hexagonal HfZrSbAs in P6_3mc, no. 186, V_Sb^0 defect, 32-atom cell, μi = μi(pure element) by optB86b-vdW (remark: doubtful: it includes the strain energy of another functional's geometry) => formation energy 3.8 eV
tetragonal Zr6Pb2O (zirconium lead oxide) in P4/mnc, no. 128, V_Zr^0 defect (site 1 of 2), 36-atom cell, μi = μi(pure element) by r2SCAN meta-GGA => formation energy 1.4 eV
monoclinic Sr3Pd2As3 (strontium palladium arsenide) in P2_1/m, no. 11, As_Pd^0 defect, 32-atom cell, μi = μi(pure element) by DFT (PBEsol) => formation energy 1.0 eV
hexagonal BaPd2Ge (barium palladium germanide) in P6_3/mmc, no. 194, Pd_Ge^0 defect, 32-atom cell, μi = μi(pure element) by DFT (PBEsol) => formation energy 1.0 eV
ZrVTe4 (zirconium vanadium telluride), v_Zr^0 defect in a sheet, 36-atom cell, μi = μi(pure element) by r2SCAN meta-GGA => formation energy 4.7 eV
trigonal Ta2NbFe8Ga intermetallic in P3m1, no. 156, V_Ta^0 defect (next to 12 Fe, 1 Ga and 3 Nb), 36-atom cell, μi = μi(pure element) by MACE-MPA-0 (machine-learned potential) => formation energy 3.2 eV
tetragonal CaIrGa3 intermetallic in I4mm, no. 107, V_Ga^0 defect (8-fold site), 25-atom cell, μi = μi(pure element) by optB88-vdW (remark: doubtful: it includes the strain energy of another functional's geometry) => formation energy 0.9 eV
U3Si2C2 in I4/mmm, neutral B interstitial, 35-atom cell, from the pure elements by SevenNet-0 (machine-learned potential) => formation energy 0.6 eV
MgPd2Cu in P4/mmm, neutral Mg vacancy, 32-atom cell, from the pure elements by r2SCAN+SOC (remark: doubtful: it includes the strain energy of another functional's geometry) => formation energy 2.4 eV
MgSc2InN in P4/mmm, neutral In-on-Sc antisite, 30-atom cell, from the pure elements by HSE06 hybrid DFT (remark: doubtful: it includes the strain energy of another functional's geometry) => formation energy 3.2 eV
tetragonal Zr2AuZn intermetallic in P4/mmm, no. 123, Au_Zn^0 defect, 32-atom cell, μi = μi(pure element) by r2SCAN meta-GGA => formation energy -0.3 eV
rhombohedral Au4AgZn2Al intermetallic in R-3m, no. 166, Zn_Ag^0 defect, 32-atom cell, μi = μi(pure element) by HSE06 hybrid DFT (remark: doubtful: it includes the strain energy of another functional's geometry) => formation energy -0.3 eV
tetragonal TiCoPdGa intermetallic in I-4m2, no. 119, V_Ti^0 defect, 32-atom cell, μi = μi(pure element) by r2SCAN-L (remark: doubtful: it includes the strain energy of another functional's geometry) => formation energy 2.1 eV
monoclinic AgGeTaO5 in C2/c, no. 15, V_Ag^0 defect, 32-atom cell, μi = μi(pure element) by optPBE-vdW (remark: doubtful: it includes the strain energy of another functional's geometry) => formation energy 0.7 eV
orthorhombic SrSnO3 (strontium tin oxide) in C222_1, no. 20, V_O^0 defect (site 2 of 4), 40-atom cell, μi = μi(pure element) by r2SCAN meta-GGA => formation energy 4.3 eV
InGeI3 in Cmcm, neutral In vacancy, 30-atom cell, from the pure elements by DFT (PBEsol) => formation energy 1.0 eV